Q: What does rev-vdW-DF2 give for the SiCl adsorbate on the CoSi(100) slab with mixed Co–Si termination and a pre-existing O adlayer of 10.2 atoms/nm² (periodic surface cell of 1.17 square nanometres) (remark: this method missed its lab check on clean surfaces; the surface itself rearranges; the layer rearranges into a lower form than its reference; an adsorbed state may be short-lived; may include a further rebuilding of the surface)?
A: The change in adsorption energy from the clean surface (positive if weaker) is -0.09 eV.

Q: What does r2SCAN+rVV10//rev-vdW-DF2 give for MoO$_2$(acac)2 adsorbed on Mo(321) precovered with 5.4 Si per nm² (1.67 nm² cell, acac: acetylacetonate) (remark: the same calculation in rev-vdW-DF2 missed its lab check on clean surfaces; an adsorbed state may be short-lived; the clean surface was searched harder than the layer; it binds differently on the clean surface)?
A: The change in adsorption energy from the clean surface (positive if weaker) is 3.51 eV.

Task: estimate the optB88-vdW//rev-vdW-DF2 result for NH$_2$ coadsorbed with acac on Rh(211) (acac preadsorbed at 1.7 nm⁻²) (1.78 nm² cell, acac: acetylacetonate) (remark: the same calculation in rev-vdW-DF2 missed its lab check on clean surfaces; the clean surface's cell may differ in width).
Answer: change in adsorption energy from the clean surface (positive if weaker) 0.06 eV

Task: estimate the optB88-vdW//rev-vdW-DF2 result for CH$_3$O on Ru(10$\bar{1}$5) + 2.4 Me-amd/nm² precoverage (1.69 nm² cell, Me-amd: N,N'-dimethylacetamidinate) (remark: the same calculation in rev-vdW-DF2 missed its lab check on clean surfaces; the clean surface's cell may differ in width).
Answer: change in adsorption energy from the clean surface (positive if weaker) 0.66 eV

Q: What does r2SCAN+rVV10//rev-vdW-DF2 give for TaCl5 adsorbed on Al-terminated Al3Ta(110) precovered with 7.2 CH3 per nm² (1.4 nm² cell) (remark: the same calculation in rev-vdW-DF2 missed its lab check on clean surfaces; an adsorbed state may be short-lived; the layer has a lower arrangement that the search missed; it binds differently on the clean surface)?
A: The change in adsorption energy from the clean surface (positive if weaker) is 1.93 eV.

Task: estimate the r2SCAN+rVV10//rev-vdW-DF2 result for NH3 adsorbed on Ir(211) precovered with 1.6 (EtCp) per nm² (1.82 nm² cell) (remark: the same calculation in rev-vdW-DF2 missed its lab check on clean surfaces; the clean surface's cell may differ in width).
Answer: change in adsorption energy from the clean surface (positive if weaker) 0.34 eV

Q: What does r2SCAN+rVV10//rev-vdW-DF2 give for SiH3N(CH3)2 adsorbed on Si-terminated TaSi2(10-12) precovered with 7.9 Br per nm² (1.53 nm² cell) (remark: the same calculation in rev-vdW-DF2 missed its lab check on clean surfaces; the surface itself rearranges; an adsorbed state may be short-lived; it may split as it lands; the layer has a lower arrangement that the search missed; may include a further rebuilding of the surface; it binds differently on the clean surface)?
A: The change in adsorption energy from the clean surface (positive if weaker) is 1.41 eV.

Q: What does RPBE//rev-vdW-DF2 give for WOCl$_4$ on Si-terminated tetragonal WSi$_2$(112) in the presence of preadsorbed oxygen (12.1 × 10¹⁴ atoms/cm²) (periodic surface cell of 1.24 square nanometres) (remark: the same calculation in rev-vdW-DF2 missed its lab check on clean surfaces; the surface itself rearranges; it may split as it lands; an adsorbed state may be short-lived; may include a further rebuilding of the surface; the clean surface was searched harder than the layer; it binds differently on the clean surface)?
A: The change in adsorption energy from the clean surface (positive if weaker) is 0.74 eV.

Task: estimate the rev-vdW-DF2 result for SiH$_3$SiH$_2$SiH$_2$ on NbSi$_2$(10$\bar{1}$2) with Si termination and an I precoverage of 5.2 per nm² (periodic surface cell of 1.53 square nanometres) (remark: this method missed its lab check on clean surfaces; the layer rearranges into a higher form than its reference, and a lower one may exist; an adsorbed state may be short-lived).
Answer: change in adsorption energy from the clean surface (positive if weaker) 0.93 eV

Task: estimate the optB88-vdW//rev-vdW-DF2 result for SiH$_3$Cl on CoSi$_2$(111) with Si termination and an Co precoverage of 5.4 per nm² (periodic surface cell of 1.12 square nanometres) (remark: the same calculation in rev-vdW-DF2 missed its lab check on clean surfaces; an adsorbed state may be short-lived; it may split as it lands; it binds differently on the clean surface).
Answer: change in adsorption energy from the clean surface (positive if weaker) -1.84 eV

Q: What does r2SCAN+rVV10//rev-vdW-DF2 give for SiH$_3$CH$_3$ at Ni-terminated Ni$_2$Si(100) (δ phase, b < a < c axis convention) precovered by 5.7 CO per nm² (periodic surface cell of 1.05 square nanometres) (remark: the same calculation in rev-vdW-DF2 missed its lab check on clean surfaces; the layer rearranges into a higher form than its reference, and a lower one may exist; it may split as it lands)?
A: The change in adsorption energy from the clean surface (positive if weaker) is 0.46 eV.

Q: What does rev-vdW-DF2 give for Ru(CO)$_4$ on Al-terminated RuAl(100) with 5.6 preadsorbed CH$_3$ per nm² (periodic surface cell of 1.07 square nanometres) (remark: this method missed its lab check on clean surfaces; the layer rearranges into a higher form than its reference, and a lower one may exist; it may split as it lands)?
A: The change in adsorption energy from the clean surface (positive if weaker) is 1.30 eV.

Task: estimate the RPBE//rev-vdW-DF2 result for Al(CH$_3$)$_2$ adsorbate on Al/Ni-terminated NiAl(110) with a preadsorbed dmap density of 2.4 nm⁻² (1.64 nm² cell, dmap: 1-dimethylamino-2-propoxide) (remark: the same calculation in rev-vdW-DF2 missed its lab check on clean surfaces; the layer rearranges into a higher form than its reference, and a lower one may exist; the layer has a lower arrangement that the search missed; the clean surface's cell may differ in width).
Answer: change in adsorption energy from the clean surface (positive if weaker) -0.05 eV

Q: What does r2SCAN+rVV10//rev-vdW-DF2 give for SiHI2 adsorbed on Si-terminated Mo3Si(110) precovered with 3.7 N(CH3)2 per nm² (1.35 nm² cell) (remark: the same calculation in rev-vdW-DF2 missed its lab check on clean surfaces; the layer rearranges into a higher form than its reference, and a lower one may exist; an adsorbed state may be short-lived; the search may have missed a lower arrangement of the layer)?
A: The change in adsorption energy from the clean surface (positive if weaker) is 0.56 eV.

Q: What does rev-vdW-DF2 give for Al(CH3CH(CH2)CH3)3 adsorbed on Al/Sc-terminated Al3Sc(111) precovered with 2.0 acac per nm² (2.03 nm² cell, acac: acetylacetonate) (remark: this method missed its lab check on clean surfaces; it binds differently on the clean surface)?
A: The change in adsorption energy from the clean surface (positive if weaker) is 0.62 eV.

Q: What does RPBE//rev-vdW-DF2 give for SiCl$_4$ adsorbed on the Cp-precovered, Ni/Si-terminated NiSi(111) surface (1.9 Cp/nm²) (periodic surface cell of 1.54 square nanometres) (remark: the same calculation in rev-vdW-DF2 missed its lab check on clean surfaces; the clean surface's cell may differ in width)?
A: The change in adsorption energy from the clean surface (positive if weaker) is -0.02 eV.

Q: What does RPBE//rev-vdW-DF2 give for the Al(CH$_3$)$_2$Cl/IrAl(110) adsorption system (Al/Ir-terminated, 7.8 CH$_3$/nm² preadsorbed) (periodic surface cell of 1.02 square nanometres) (remark: the same calculation in rev-vdW-DF2 missed its lab check on clean surfaces; it binds differently on the clean surface)?
A: The change in adsorption energy from the clean surface (positive if weaker) is 1.12 eV.